RPBE on r²SCAN geometries run on niobium nitride (space group P-6m2), Au-on-N substitution (remark: not checked against measurements) finished: solution energy (against bulk Au and N2) = 10.03 eV
optB86b-vdW on r²SCAN geometries run on tetragonal WSi2 (tungsten disilicide) (space group No. 139), Ca_Si center (remark: not checked against measurements; may not be converged with the cell's size) finished: solution energy (against bulk Ca and bulk Si) = 3.33 eV
RPBE on r²SCAN geometries run on hexagonal Zr (zirconium) (space group No. 194), Y_Zr center (remark: not checked against measurements) finished: solution energy (against bulk Y) = 0.28 eV
optB86b-vdW on r²SCAN geometries run on TaB2 (space group P6/mmm), La on Ta's site (remark: not checked against measurements) finished: solution energy (against bulk La and bulk Ta) = 3.16 eV
optB86b-vdW on r²SCAN geometries run on Ta4N3 (space group I4/mmm), interstitial Ni, vacancy-ordered rock-salt structure (remark: not checked against measurements) finished: solution energy (against bulk Ni) = 2.17 eV
optB86b-vdW on r²SCAN geometries run on hexagonal HfB2 (hafnium diboride) (space group No. 191), Si_B center (remark: not checked against measurements; may not be converged with the cell's size) finished: solution energy (against bulk Si and bulk B) = 2.74 eV
DFT (r2SCAN) run on NbAl3 (space group I4/mmm), Pd on Nb's site, rich limits set by the pure elements or spontaneous vacancies, ignoring other compounds (remark: not checked against measurements) finished: solution energy (Nb-rich, Pd from bulk Pd) = 0.80 eV, solution energy (Al-rich, Pd from bulk Pd) = -1.13 eV
optB86b-vdW on r²SCAN geometries run on hexagonal Ta2AlC (space group No. 194), Au_i center (remark: not checked against measurements) finished: solution energy (against bulk Au) = 1.27 eV
RPBE on r²SCAN geometries run on IrSi (space group Pnma), Ga on Ir's site (remark: not checked against measurements) finished: solution energy (against bulk Ga and bulk Ir) = 1.10 eV
DFT (r2SCAN) run on trigonal Ta2N (ditantalum nitride) (space group No. 162), Rh_N center, lowest-energy inequivalent site, rich limits bounded by the elemental phases or spontaneous vacancy formation, competing compounds not considered (remark: not checked against measurements) finished: solution energy (Ta-rich, Rh from bulk Rh) = 3.82 eV, solution energy (N-rich, Rh from bulk Rh) = 6.91 eV
RPBE on r²SCAN geometries run on hexagonal Pd2Si (palladium silicide) (space group No. 189), K_Pd center, lowest-energy inequivalent site, rich limits bounded by the elemental phases or spontaneous vacancy formation, competing compounds not considered (remark: not checked against measurements) finished: solution energy (Pd-rich, K from bulk K) = 2.60 eV, solution energy (Si-rich, K from bulk K) = 1.61 eV
PBEsol on r²SCAN geometries run on tetragonal W2N (ditungsten nitride) (space group No. 141), Fe_W center (remark: not checked against measurements; the host's order may not be its lowest) finished: solution energy (against bulk Fe and bulk W) = -0.09 eV